Computed values

We ran ωB97X-D3(BJ) on the gas-phase protolysis MoO2(acac)2 + HI → MoO2(acac)I + Hacac (Hacac: acetylacetone (enol), acac: acetylacetonate) and found that its Mo-O distance (reacting bond in the first reactant) is 2.00 Å, its Mo-O Mayer bond order (reacting bond in the first reactant) is 0.95, its Hirshfeld charge on the Mo in the first reactant is 0.93 e, its H-I distance (reacting bond in the second reactant) is 1.61 Å and its H-I Mayer bond order (reacting bond in the second reactant) is 0.99.